Calculated properties

With r2SCAN+rVV10//rev-vdW-DF2, we obtain for SiH3Cl adsorbed on Si-terminated PtSi(011) (axes b < a < c) (remark: the same calculation in rev-vdW-DF2 missed its lab check on binding energies) a harmonic free energy of adsorption at 10 Pa (200 °C) of 0.73 eV, a harmonic free energy of adsorption at 10 Pa (300 °C) of 0.94 eV and a harmonic free energy of adsorption at 10 Pa (400 °C) of 1.14 eV.
Calculations on the planar fault with fault vector ≈ [0.7 -0.7 0.5] obtained by relaxing the 1/2[1 -1 1](1 1 0) APB in CsCl-type RhAl with PBEsol + Landauer transport (remark: the same calculation in r2SCAN missed its lab check on pure metals' clean boundaries; it slid to another displacement vector as it relaxed) yield a specific resistance of 3.31 fΩ m², a mean electron reflection probability of 58.3 % and a Landauer conductance per area of 0.1762 ×10¹⁵ S/m².
Calculations on the reaction Ta(CH2)(CH3)* → Ta(CH3)* + CH2* on Al-terminated Al3Ta(110) with harmonic transition-state theory on rev-vdW-DF2 (remark: this method missed its lab check on barriers; the saddle has no imaginary mode on a rigid slab) yield a log10 of the forward rate constant in s⁻¹ (200 °C) of 1.4, a log10 of the forward rate constant in s⁻¹ (300 °C) of 3.5, a log10 of the forward rate constant in s⁻¹ (400 °C) of 4.9 and a log10 of the backward rate constant in s⁻¹ (300 °C, per site at unit coverages) of 10.4.
Calculations on C2H4 on the siloxane-terminated α-quartz SiO2(0001) surface (0.70 intact molecules per nm²) with r2SCAN+rVV10 yield a shortest nonbonded distance from adsorbate H to surface O of 2.77 Å, a largest change in C-H bond length on adsorption of 0.001 Å and a largest change in C-C bond length on adsorption of 0.000 Å.